Computed values

1. C18H16FNO (P21): r2SCAN+rVV10 distance to the next valence band 0.00 eV
2. BiYCa₂O₆ (R-3, #148): r²SCAN distance to the next valence band 0.00 eV
3. Mg3V2O8 (Cmce): r²SCAN distance to the next valence band 0.08 eV
4. Tl2HfI2Cl4 (C2/m): r2SCAN+rVV10 distance to the next valence band 0.02 eV
5. AlSrH₄I (C2/m, #12): r²SCAN distance to the next valence band 0.41 eV
6. Cs₂N₂Te (R-3m, #166): r2SCAN+rVV10 distance to the next valence band 0.00 eV
7. SrP₂S₆ (C2/c, #15): r2SCAN+rVV10 distance to the next valence band 0.22 eV
8. C6H11Cd2Cl5N2O3 (P-1): r2SCAN+rVV10 distance to the next valence band 0.02 eV
9. KBe2B3O7 (C2/c): r²SCAN distance to the next valence band 0.03 eV
10. ZnSc2S4 (Fd-3m): r²SCAN distance to the next valence band 0.00 eV
11. Ac₂LaRb₃S₆ (C2/m, #12): r2SCAN+rVV10 distance to the next valence band 0.00 eV
12. Pa₃BiRb₄O₁₂ (Im-3m, #229): r²SCAN distance to the next valence band 0.00 eV
13. Rh₃InLi₄O₈ (R-3m, #166): r²SCAN distance to the next valence band 0.17 eV
14. Sn2(SO4)F2·H2O (P21/c): r2SCAN+rVV10 distance to the next valence band 0.00 eV
15. IrCaF₅ (C2/c, #15): r²SCAN distance to the next valence band 0.09 eV
16. Ca₂GeS₄ (P2₁, #4): r²SCAN distance to the next valence band 0.01 eV
17. C4H3N3 (Pc): r2SCAN+rVV10 distance to the next valence band 0.00 eV
18. Na6FeH8 (Fm-3m): r²SCAN distance to the next valence band 0.00 eV
19. SnScKF₆ (P3, #143): r²SCAN distance to the next valence band 2.17 eV
20. C₃HAg₂N₃O₃ (C2/c, #15): r2SCAN+rVV10 distance to the next valence band 0.14 eV
21. YHo₃Na₄Se₈ (R-3m, #166): r2SCAN+rVV10 distance to the next valence band 0.00 eV
22. Cs4AuBr3 (Cmmm): r2SCAN+rVV10 distance to the next valence band 0.86 eV
23. TiK₂SeS₂ (Cmcm, #63): r2SCAN+rVV10 distance to the next valence band 0.21 eV
24. Ho2UN4 (Pbam): r²SCAN distance to the next valence band 0.29 eV